Calculated properties

tetragonal Mg4Pt3H4 (1 1 2) surface [I4/mmm] / r²SCAN / E_surf: 0.97 J/m²
tetragonal Zn2SnGeAs4 [I-4] / r²SCAN / net magnetization: 0.00 Bohr magnetons per atom